DFT results

Q: What does PBE+D3(BJ) give for W₃SnSe₆Te₂ (space group Pm)?
A: The ⟨d⟩ from the Sn site to its 6 NNs is 2.750 Å.

Q: What does DFT-PBEsol give for Sn2SSe (space group C2/m)?
A: The ⟨d⟩ from the Sn site to its 6 NNs is 2.920 Å.

Task: estimate the DFT (LDA) result for Hf₃SnSe₈ (hafnium tin selenide) (space group C2/m).
Answer: ⟨d⟩ from the Sn site to its 6 NNs 2.703 Å

Q: What does DFT-PBEsol give for Pb₃SnTi₂O₉ (lead tin titanium oxide) (space group Pm)?
A: The ⟨d⟩ from the Sn site to its 6 NNs is 2.059 Å.

Task: estimate the DFT (r2SCAN) result for Sn8Se7Te (space group C2/m).
Answer: ⟨d⟩ from the Sn site to its 6 NNs 3.033 Å

Q: What does DFT-PBE give for SnHfGe₂O₈ (space group Cm)?
A: The ⟨d⟩ from the Sn site to its 6 NNs is 2.080 Å.

Q: What does PBE+D3(BJ) give for HfSnS4 (space group P2/m)?
A: The ⟨d⟩ from the Sn site to its 6 NNs is 2.581 Å.